DFT results

[r²SCAN] interstitial H near the interface of amorphous Al2O3 on amorphous SiO2, 2.5 Å into the amorphous Al2O3 from interface 2, bonded to 1 O at charge +1, bonded to 2 Al at charge -1 (remark: one site in one model; a metastable level in HSE06; the same calculation in HSE06 missed its lab check): Et − Ev (0/-1), a-Al2O3 = 1.24 eV